Calculated properties

Within r²SCAN molecular dynamics, the recoil ejection of SiCl3 from the surface of α-quartz SiO₂(0001) bearing 9.7 geminal silanols/nm² in which 9.7 OH/nm² were exchanged for Cl (one run with SiCl₃ recoiling as a unit at an initial 15.58 eV along the outward normal, bound to the surface by 1 Si–O bond, its Si starting 1.94 Å below the uppermost atom, 1.44 nm² supercell at 0 K) is found to have a normal kinetic energy of SiCl₃ at 218.84 fs of 0.63 eV, a normal kinetic energy of SiCl₃ at 269.05 fs of 0.72 eV, a normal kinetic energy of SiCl₃ at 317.05 fs of 0.79 eV, a normal kinetic energy of SiCl₃ at 364.71 fs of 0.81 eV and a normal kinetic energy of SiCl₃ at 409.71 fs of 0.86 eV.